Simulation summary

(010) ordered W0.8Mo0.2 surface (space group Fmmm, orthorhombic), film thickness 9.0 Å
functional: GGA-PBE
electron work function: 4.80 eV

LuLaTe6, neutral vacancy on the Te sublattice (next to 2 Lu and 4 Te) in a sheet, 32-atom simulation cell
functional: PBE+D3
remark: doubtful
electron work function: 5.21 eV

Sr2CuO3 (space group Immm), (001) surface, 18.8 Å film
functional: GGA-PBEsol
electron work function: 2.13 eV

(010) Ta4WTiC6 surface (space group C2/m, monoclinic), film thickness 4.7 Å
functional: r2SCAN+rVV10
electron work function: 4.24 eV

GaSe, neutral vacancy on the Ga sublattice in a sheet, 32-atom simulation cell
functional: LDA
remark: doubtful
electron work function: 5.59 eV

(11-20) RhAl3 surface (space group P-6m2, hexagonal), film thickness 4.4 Å
functional: GGA-PBEsol
electron work function: 4.31 eV

(10-10) Fe2Ni surface (space group P-3m1, trigonal), film thickness 7.0 Å
functional: GGA-PBE
electron work function: 4.72 eV

(010) Mn2GaB surface (space group Pmn2_1, orthorhombic), film thickness 12.9 Å
functional: GGA-PBEsol
electron work function: 4.50 eV

(11-20) hexagonal close-packed Ni surface, film thickness 6.2 Å
functional: GGA-PBE
electron work function: 4.53 eV
lab value: Ni (Fm-3m): work function = 5.1 eV (measured in UHV)

(110) TiVC2 surface (space group P4/mmm, tetragonal), film thickness 12.6 Å
functional: GGA-PBEsol
electron work function: 4.19 eV

Cu2TeS2Se2 (space group Fmm2, orthorhombic), two-dimensional (2D) nanosheet, 2-layer slab
functional: PBE+D3(BJ)
remark: doubtful
electron work function: 5.29 eV

(001) Fe2Si surface (space group I4/mmm, tetragonal), film thickness 4.4 Å
functional: GGA-PBEsol
electron work function: 4.62 eV

FeCoNi (space group I4mm), (110) surface, 8.7 Å film
functional: GGA-PBE
electron work function: 4.31 eV

(10-10) MoAl5 surface (space group P6_322, hexagonal), film thickness 12.7 Å
functional: GGA-PBEsol
electron work function: 4.13 eV

RhSi, (010) surface slab, about 9 Å thick, with cobalt in place of the outermost rhodium
functional: GGA-PBE
electron work function: 4.66 eV

(100) ScTaRu2Si2 surface (space group Pmn2_1, orthorhombic), film thickness 6.0 Å
functional: GGA-PBE
electron work function: 4.36 eV